Computed values

At the transition-state theory on HSE06-D3(BJ)//r²SCAN+rVV10 level, the reaction O-H* + SiH4 → O-SiH3* + H2 on amorphous HfO2 with 6.7 OH per nm² (1.19 nm² cell, gas at 10 Pa) (remark: r2SCAN+rVV10 missed its lab check on sticking probabilities; one patch of a glass that a learned potential made) shows a Arrhenius activation energy of the reaction from the adsorbed state (250 °C) of 0.83 eV, a log10 of the rate constant of the reaction from the adsorbed state in s⁻¹ (250 °C) of 3.2, a log10 of the reverse rate constant in s⁻¹ (250 °C) of 1.4 and a log10 of the reaction probability per collision (250 °C) of -7.3. According to r2SCAN, a neutral Vac_N center in vanadium mononitride [P6̄m2, No. 187] (chemical potentials bounded by the elemental phases or spontaneous vacancy formation, competing compounds not considered) (remark: not checked against measurements) has a formation energy (V-rich) of 1.16 eV and a formation energy (N-rich) of 3.87 eV. According to PBE0-D3(BJ) on r²SCAN+rVV10 geometries, the reaction Si-O + H2O → Si-OH + H-O of one molecule with one Si-O bond in SiO₂ with an amorphous structure (a single typical 1.62 Å bond between the attacked Si (bound to 4 O) and the leaving O (bound to 2 Si, bond angle 128°)) (remark: the same calculation in r2SCAN+rVV10 missed its lab check on reaction energies; a learned potential made the glass) has a reaction energy (from the free gas and the empty glass, negative if favourable) of 0.68 eV. According to r²SCAN+rVV10, Br-substituted a-InGaZnO₄ (initially bare, 6.0 O nm⁻² replaced, 2 Br for each) (1.16 nm² surface cell) (remark: a rebuilt layer, which a real surface needn't reach; one patch of a glass that a learned potential made) has a mean Bader charge before the modification (surface Ga bonded to 1 Br of the added atoms) of 1.93 e, a mean Bader charge after the modification (surface Ga bonded to 1 Br of the added atoms) of 1.81 e, a mean length of the intact back bonds to O before the modification (surface Ga bonded to 1 Br of the added atoms) of 1.862 Å and a mean length of the intact back bonds to O after the modification (surface Ga bonded to 1 Br of the added atoms) of 1.859 Å. At the LAK on r²SCAN geometries level, an O atom (bonded to 2 In and 2 Zn; 2.85 Å from the defect) at interstitial H (charge -1; as H on metal; nearest metals In at 2.1 Å, In at 2.2 Å, In at 2.2 Å, In at 2.9 Å and Zn at 2.9 Å) in amorphous 5:1:6 indium-gallium-zinc oxide (remark: such values missed their lab check; a learned potential made the glass; usually not the lowest form at this charge) shows a quadrupole coupling C_Q of ¹⁷O of 1.45 MHz. At the DD-PBE0 on HSE06 geometries level, a Nbᵢ center in diamond cubic silicon (charge 0, spin 1/2, about C3v symmetry, nucleus: Si with 4 Si at 2.31 to 2.40 Å and 1 Nb at 2.52 Å, 2.52 Å from the atom with the most spin) (remark: sensitive to the k-mesh; rough, as it's sensitive to the k-mesh; the isotropic part lacks core polarization) shows an isotropic ²⁹Si hyperfine coupling a of 15.2 MHz and an axial ²⁹Si hyperfine coupling b (A∥ = a + 2b) of -1.24 MHz. According to r²SCAN+rVV10, perovskite SrTiO₃ with 2 substitutional Nd_Sr and 1 V_Sr in 4 formula units (most stable configuration found, cell and ions fully relaxed, Cm symmetry) (remark: not checked against measurements) has an effective coordination number of Sr of 10.1, a largest displacement of Sr from its ideal site of 0.08 Å, a mean bond length of Ti of 1.943 Å, a shortest bond of Ti of 1.857 Å, an effective coordination number of Ti of 5.8 and a largest displacement of Ti from its ideal site of 0.11 Å. At the optB88-vdW//r²SCAN+rVV10 level, the reaction O-H* + Hf(NMe2)4 → O-Hf(NMe2)3* + HNMe2 (Hf(NMe2)4 = tetrakis(dimethylamido)hafnium) at a full inhibitor layer of acetylacetone (enol) (bound by Hacac + OH* → C5H7O2* + H2O; 3.0 per nm²) on hydroxylated ZrO₂(1̄11) in the monoclinic phase, with 4.5 bridging OH/nm² (1.33 nm² supercell) (remark: not checked against measurements; a higher saddle may lie on the way; an unconfirmed saddle) shows a transition-state energy (relative to the separated reactants) of 1.86 eV, an activation barrier (from the adsorbed state) of 2.65 eV and a shift of the transition-state energy by the inhibitor (inhibited less uninhibited surface, each at its best site) of 4.08 eV. At the harmonic transition-state theory on r²SCAN+rVV10//rev-vdW-DF2 level, CH₂CNH* → CH₂CN* + H* on the Si-terminated CoSi₂(111) surface (remark: the same calculation in rev-vdW-DF2 missed its lab check on barriers) shows a log10 of the forward rate constant in s⁻¹ (200 °C) of -3.4, a log10 of the forward rate constant in s⁻¹ (300 °C) of -0.5, a log10 of the forward rate constant in s⁻¹ (400 °C) of 1.5, a log10 of the backward rate constant in s⁻¹ (300 °C, per site at unit coverages) of 2.4 and a log10 of the reaction probability per collision from the gas (300 °C) of 0.0. At the HSE06 on r²SCAN geometries level, an O atom (bonded to 1 Ga and 3 Zn; 2.75 Å from the defect) at interstitial H (charge +1; as a hydroxyl; nearest metals Zn at 2.3 Å, Ga at 2.4 Å, Zn at 2.7 Å, In at 2.8 Å and Ga at 2.9 Å) in amorphous 3:1:2 indium-gallium-zinc oxide (remark: such values missed their lab check; a learned potential made the glass) shows a quadrupole coupling C_Q of ¹⁷O of -2.42 MHz. According to r²SCAN+rVV10//rev-vdW-DF2, the reaction Al(CH3CH(CH2)CH3)2Cl* → Al(CH3CH(CH2)CH3)Cl* + CH3CH(CH2)CH3* on Al-terminated θ-CuAl2(001) (remark: the same calculation in rev-vdW-DF2 missed its lab check) has an activation barrier from the adsorbed reactant of 0.48 eV and an energy of the transition state relative to the gas-phase reactant of -1.20 eV. According to r²SCAN+rVV10, the reaction Mo(cht)(CO)3 → Mo(cht)(CO)2* + CO (Mo(cht)(CO)3 = tricarbonyl(cycloheptatriene)molybdenum) at a full inhibitor layer of acetic acid (bound by AcOH + OH* → C2H3O2* + H2O; 5.4 per nm²) on amorphous Al2O3 with 7.2 OH per nm² (1.11 nm² cell) (remark: not checked against measurements; a surface atom is drawn up, over an unknown barrier; from a constrained structure, not a true saddle; one patch of a glass that a learned potential made; the reference layer relaxed to a lower form; the slab has a lower form) has a transition-state energy (relative to the separated reactants) of 2.98 eV, an activation barrier (from the adsorbed state) of 3.71 eV and a shift of the transition-state energy by the inhibitor (inhibited less uninhibited surface, each at its best site) of 2.78 eV. At the HSE06 level, C on Si's site next to a vacancy of Si in β-Si3N4 [P63/m] (charge 0, spin 1, about C1 symmetry, nucleus: Si with 4 N at 1.70 to 1.84 Å, 3.02 Å from the atom with the most spin) (remark: the ground state is unsure) shows a net spin on the atom (in its Voronoi cell) of -0.001 electrons, a net s spin on the atom (in its PAW sphere) of -0.001 electrons, a net p spin on the atom (in its PAW sphere) of -0.003 electrons and a net d spin on the atom (in its PAW sphere) of 0.003 electrons. According to rev-vdW-DF2, the reaction Rh(EtCp)* + O* → Rh(cyclo[C(CHCH3)CHCHCHCH])* + OH* on Rh(211) (remark: this method missed its lab check) has an activation barrier from the separately adsorbed reactants of 1.15 eV. At the r2SCAN level, P substituting for Co at the coincidence interface of Si-terminated CoSi2(111) with N-terminated WC-type TaN(0001) (substituting for Co 1.1 Å from the interface plane, one solute atom per 0.86 nm², matched at 7:12 surface cells, rotated by 10.9°, TaN strained by -2.2% and -2.2%) (remark: not checked against measurements; an idealized interface, with no sites tried inside the TaN; a lower structure may exist; the clean interface may be only metastable) shows a segregation energy from a substitutional site in bulk CoSi2 (negative if bound) of -0.42 eV. At the LAK + Landauer transport level, Sc guest atoms at the symmetric (112̄1)[11̄00] tilt boundary of hcp Ru (on Ru sites, solute coverage 2.39 atoms/nm²) (remark: the same calculation in r2SCAN missed its lab check on pure metals' clean boundaries; may not be converged) shows a specific resistance added to the clean boundary's of 0.18 fΩ m², a specific resistance of 0.578 fΩ m², a mean electron reflection probability of 47.6 % and a Landauer conductance per area of 0.8232 ×10¹⁵ S/m². At the RPBE//rev-vdW-DF2 level, CH₃C(O)CHCCH(ads) on Mo(321) (remark: the same calculation in rev-vdW-DF2 missed its lab check) shows a formation energy (against CH4(g), H2O(g) and H2(g)) of 4.29 eV. At the r2SCAN level, an In atom (neighbours O at 2.16, 2.17, 2.18, 2.20, 2.22 and 2.31 Å; nearest metal Zn at 3.20 Å; 4.37 Å from the defect) at an O vacancy (charge +1; the missing O was bonded to 2 In and 1 Ga; nearest metals In at 1.8 Å, In at 2.1 Å, Ga at 2.3 Å, In at 3.0 Å and Ga at 3.4 Å) in amorphous In-Ga-Zn oxide (In:Ga:Zn = 3:2:1) (remark: a learned potential made the glass; it may ionize in a larger cell; this form is never the stable one in HSE06) shows a net s spin on the atom (in its PAW sphere) of 0.003 electrons, a net p spin on the atom (in its PAW sphere) of 0.000 electrons and a net d spin on the atom (in its PAW sphere) of 0.000 electrons. According to RPBE, a single Cu adatom at an A-type step on Cu(111) with Bi in every other edge site (remark: the same calculation in r2SCAN+rVV10 missed its lab check on barriers; the adatom is metastable, as it's lower once it enters or rearranges the surface; the added element's arrangement is assumed) has a hopping barrier on the upper terrace of 0.070 eV, a hopping barrier along the step's foot of 0.206 eV, a barrier for descending the step by a hop, from its upper edge of 0.702 eV, a Ehrlich-Schwoebel barrier by a hop (descent saddle less terrace saddle) of 0.632 eV, a barrier for descending the step by exchange, from its upper edge of 0.386 eV and a Ehrlich-Schwoebel barrier by exchange (descent saddle less terrace saddle) of 0.317 eV. According to r2SCAN, Si₃Ge (space group P-4m2) in which As replaces 2.08% of the Si atoms (7.5×10²⁰ cm⁻³) (ordered alloy, periodic array of neutral dopants, site beside 2 Si and 2 Ge, at the undoped r2SCAN lattice, site symmetry mm2) (remark: not checked against measurements; another form is close in energy, and other methods may prefer it) has a mean nearest-neighbor distance of As of 2.457 Å, a shortest nearest-neighbor distance of As of 2.427 Å, a longest nearest-neighbor distance of As of 2.487 Å, a displacement of As from the lattice site of 0.00 Å and a mean nearest-neighbor distance of the replaced atom in the undoped host of 2.379 Å. According to r²SCAN+rVV10, MoCl5 adsorbed on a full inhibitor layer of (dimethylamino)trimethylsilane (bound by SiMe3(NMe2) + H* → SiC3H9* + C2H7N; 2.5 per nm²), less one molecule per cell, on amorphous-like RuO₂ layer on Ru(0001) with 3.8 surface OH per nm² (modelling Ru's native oxide) (1.57 nm² supercell) (remark: not checked against measurements; includes a rearrangement of the surface; one patch of a glass that a learned potential made) has a molecular adsorption energy (negative if bound) of -1.54 eV. At the r²SCAN+rVV10 level, the reaction C3H8(g) → CH(CH3)2* + H* (dissociative adsorption) at two neighbouring atoms of a step's edge (bare Si and bare Si) on H-covered 4H-SiC(0001̄) with bilayer steps, apart from the reacting sites (2.62 nm² surface cell) (remark: a structure isn't fully relaxed) shows a zero-point correction to the activation barrier (from the adsorbed state) of -0.17 eV. At the ωB97X-D3(BJ) level, gaseous V(CF3)Cl3 (name: trichloro(trifluoromethyl)vanadium) shows a largest Cl-V-Cl angle of 118 degrees. At the LC-ωPBE-D3(BJ)/SMD//B3LYP-D4 level, aqueous acid attack by H₃O⁺ on cluster-modeled SiCN (Si(OH)₃-NHSi(CH₃)₃) with hydrolytic Si-N bond rupture (3 extra explicit H2O, [etchant] = 1 M, associative pathway) (remark: this method missed its lab check; ωB97M-V's Si-N barriers are far below those from measured etch rates) shows a Gibbs energy barrier at 25 °C (largest rise from the reactants or any minimum reached first) of 41.5 kJ/mol and a log10 of the Eyring rate per bond in s⁻¹ (25 °C, 1 mol/L of etchant) of 5.5.